First-principles data

We ran r²SCAN on an In atom (bonded to 6 O; 2.70 Å from the defect) at interstitial H (charge +1; as a hydroxyl; nearest metals Ga at 2.3 Å, Zn at 2.5 Å, Ga at 2.7 Å, In at 2.7 Å and Ga at 3.0 Å) in In-Ga-Zn oxide (amorphous, 3:2:1 metal atomic ratio) (remark: such values missed their lab check, which had only other elements; a learned potential made the glass) and found that its ¹¹⁵In C_Q is -294 MHz and its EFG asymmetry parameter η is 0.83.

When the aqueous Si(GeH3)(SiH3)(OH)-GeH3 + HF2⁻ reaction (Si–Ge cleavage, SiGe cluster model) (explicit solvation by 3 further H2O, 1 mol dm⁻³ etchant, by an associative mechanism) is calculated with PBE0-D3(BJ)/SMD//B3LYP-D4 (remark: this method missed its lab check; in ωB97M-V/SMD it lies below a neighboring minimum, so is no barrier from that side), the ΔG(TS3, H transfer) vs. separated reactants at 25 °C is 44.5 kJ/mol.